DFT results

NaYF4 in R-3m, rhombohedral / DFT (PBEsol) / conduction-band effective mass: 0.57 m_0
CsLiTa2O6 in Fm-3m, cubic / DFT (LDA) / conduction-band effective mass: 0.39 m_0
PbCaTi2O6 in P4/mmm, tetragonal / optB86b-vdW / conduction-band effective mass: 0.62 m_0
SnSi5C6 in P3m1, +2.4% uniaxial strain along [0001] / GFN1-xTB (tight binding) / conduction-band effective mass: 0.85 m_0
AlB5N3P3 in P-6m2, hexagonal / rev-vdW-DF2 / conduction-band effective mass: 0.33 m_0
SnSi7C8 in P3m1 / DFT (PBE) / conduction-band effective mass: 0.39 m_0
21R-SiC, +1.6% biaxial strain in the (0001) plane / vdW-DF-C09 / conduction-band effective mass: 0.43 m_0; vs observed: unstrained SiC (α, P63mc): electron mass 0.6 m_e (averaged effective mass)
YGaN2 in R-3m, rhombohedral / WC / conduction-band effective mass: 0.41 m_0
Y3Au3Sb4 in I-43d, cubic / DFT (PBEsol) / conduction-band effective mass: 0.25 m_0
ramsdellite-type TiO2 / DFT (PBE) / conduction-band effective mass: 2.40 m_0; vs observed: TiO2 (anatase, I41/amd): electron mass 1 m_e (approximate)
In2Al3AsSb4 in Imm2, orthorhombic, on the lattice of Ga2Al3AsSb4 / PBE+D3 (remark: doubtful) / conduction-band effective mass: 0.15 m_0
SiO2 in Pna2_1, orthorhombic, +1.5% shear strain between [100] and [010] / DFT (PBEsol) / conduction-band effective mass: 0.53 m_0; vs observed: SiO2 (amorphous): electron mass 0.5 m_e (film, tunnelling effective mass, thermally grown thin oxide, Fowler-Nordheim tunnelling)
KSrBr3 in P4/mbm, tetragonal, on the lattice of KSrCl3 / PBE+D3+SOC / conduction-band effective mass: 0.37 m_0
GeWO5 in I4mm, tetragonal / DFT (PBEsol) (remark: doubtful) / conduction-band effective mass: 1.07 m_0
Ga7AlP3As5 in Pm, monoclinic, +1% biaxial strain in the (001) plane / DFT (PBEsol) / conduction-band effective mass: 0.07 m_0
GeSi5 in P2/m, at 1 GPa / GFN1-xTB (tight binding) / conduction-band effective mass: 0.39 m_0
In2ScGa2AlN6 in Cm, monoclinic / DFT (LDA) / conduction-band effective mass: 0.20 m_0
Sr2ZrPbO6 in P4/mmm / rSCAN / conduction-band effective mass: 0.31 m_0
Au3TaSe2Te2 in Cmm2, orthorhombic / PBE+SOC / conduction-band effective mass: 0.25 m_0
CdZnTe2 in P-4m2, -2% biaxial strain in the (001) plane / PW91 / conduction-band effective mass: 0.07 m_0
Pb2SSe in P3m1 / DFT (PBEsol) / conduction-band effective mass: 0.28 m_0
Li2HfWO6 in R3, rhombohedral / mBJ (remark: doubtful) / conduction-band effective mass: 1.68 m_0
WMo3SeTe7 in P3m1, trigonal / rVV10 (remark: doubtful) / conduction-band effective mass: 0.60 m_0
Al8P3As5 in Amm2, on the lattice of Ga8P3As5 / DFT (r2SCAN) / conduction-band effective mass: 0.31 m_0
Fe2Se3O9 in P63/m, -1.5% uniaxial strain along [0001] / DFT (r2SCAN) (remark: not the ground state) / conduction-band effective mass: 1.86 m_0
h-BN in P6_3/mmc, hexagonal, -0.8% uniaxial strain along [11-20] / GFN1-xTB (tight binding) / conduction-band effective mass: 0.71 m_0
Zn4Sn2SiGeO12 in R3, rhombohedral / PBE+D3(BJ) / conduction-band effective mass: 0.21 m_0
La3AlO6 in Pm / DFT (PBEsol) (remark: doubtful: it relaxed to a cell whose proportions differ from the given one's by over 8%) / conduction-band effective mass: 0.97 m_0
Pb2HfSnO6 in P4/mmm, tetragonal, on the lattice of Pb2TiSnO6 / r2SCAN+rVV10 (remark: doubtful) / conduction-band effective mass: 0.28 m_0
In2SeS, sheet, +1% uniaxial strain in its plane, at right angles to a shortest lattice vector / DFT (PBEsol) / conduction-band effective mass: 0.20 m_0
Sr2TiSnO6 in Amm2, orthorhombic, on the lattice of Ba2TiSnO6 / DFT (PBEsol) / conduction-band effective mass: 0.48 m_0
ScAlO3 in R32, rhombohedral, +2% uniaxial strain along [0001] / DFT (LDA) / conduction-band effective mass: 1.74 m_0